Simulation summary

| formula | theory | remark | result |
|---|---|---|---|
| I-42d ZnSnAs2(100) on F-43m InP(100), fit 2 | r²SCAN+rVV10 | - | ideal work of separation 1.98 J m-2; closest atomic contact across the interface 2.36 Å; interface dipole potential step -0.20 eV |
| Mo (110) [Im-3m]/InVO4 (001) [Cmcm] | r²SCAN+rVV10 | this method failed a lab check: work of separation | work of separation W_sep 2.21 J m-2 |
| Li2O (111) [Fm-3m]/NdBO3 (011) [Pnma] | r²SCAN+rVV10 | - | work of separation W_sep 1.31 J m-2; minimum distance across the interface d_min 1.81 Å; interface dipole barrier -0.65 eV |
| ZnSb2O6 (100) [P42/mnm]/CsH (100) [Fm-3m] | r²SCAN+rVV10 | - | work of separation W_sep 0.46 J m-2; minimum distance across the interface d_min 2.98 Å; interface dipole barrier 2.50 eV |